DFT results

Formula  Case  Method  Remark  Stable charge state throughout the Si band gap [e]
a Si dangling bond (backed by two Si and one O) with added H near the interface of Al-doped HfO2/SiO2 on Si(001)  0.5 Å into the Si from interface 4, the lower (001) face of Si against SiO2  HISS  one site in one model; shallow levels aren't counted; a lower structure may be missing  0.00
near-interface V_Si in the Hf<sub>0.5</sub>Zr<sub>0.5</sub>O<sub>2</sub>/SiO<sub>2</sub>/Si(001) gate stack  1.7 Å inside the Si from Si/SiO<sub>2</sub> interface 1 (top (001) face of Si), site with 4 bonds to Si  TASK  one site in one model; shallow levels aren't counted; includes a wider rearrangement of the stack  0.00
near-interface N-Si2 dangling bond in the Si<sub>3</sub>N<sub>4</sub>/Si(001) system  in the amorphous Si<sub>3</sub>N<sub>4</sub>, 3.1 Å away from interface 1  HISS  one site in one model; shallow levels aren't counted  -1
B on Si's site with added H near the interface of Si4O5N2 on Si(001)  1.1 Å into the Si from interface 1  DFT-r2SCAN  one site in one model; shallow levels aren't counted  0.00
Si dangling bond (backed by two O and one Si) with B in place of the Si near the interface of SiO2 on Si(111)  in the amorphous SiO<sub>2</sub>, 1.4 Å away from interface 1  DFT-r2SCAN  one site in one model; shallow levels aren't counted  0.00
As_Si at the N_2O≡Si• dangling-bond site near the Si<sub>2</sub>N<sub>2</sub>O/Si(001) interface  in the amorphous Si<sub>2</sub>N<sub>2</sub>O, 3.4 Å away from interface 2  TASK  one site in one model; shallow levels aren't counted  0.00
B replacing one Si atom near the interface of the HfO<sub>2</sub>/Si(001) stack after H addition  8.6 Å beneath the top (001) surface of Si in contact with HfO<sub>2</sub>, interface 1  TASK  one site in one model; shallow levels aren't counted  0.00
interstitial O near the Si(001)/Al<sub>2</sub>O<sub>3</sub> interface  0.7 Å into the Si from interface 2, the lower (001) face of Si against Al2O3, bonded to 2 Si at charge 0  TASK  one site in one model; shallow levels aren't counted  0.00